Calculations on B-type promethium(III) oxide with DFT-r2SCAN (remark: 4f levels left out) yield a computed Eg of 4.20 eV.

With DFT-HSE06, we obtain for BiPaS4 in C2/m a computed Eg of 2.32 eV.

Calculations on NaCuF3 (sodium copper trifluoride) in P2_1/c, No. 14 with DFT-HSE06 yield a computed Eg of 4.12 eV.

With DFT-HSE06, we obtain for Np2InTl3S6 in C2/m, No. 12 a computed Eg of 0.76 eV.

Calculations on Ag3Ca4 in R-3m, No. 166 with DFT-r2SCAN yield a computed Eg of 0.00 eV.

Calculations on Sc2Ba2O5 in Pnma, No. 62 with DFT-HSE06 yield a computed Eg of 4.16 eV.

Calculations on RuCu2KBr8 in P-1, No. 2 with DFT-HSE06 yield a computed Eg of 0.84 eV.

With DFT-HSE06, we obtain for CdMgBaCl6 in P-31c, No. 163 a computed Eg of 5.85 eV.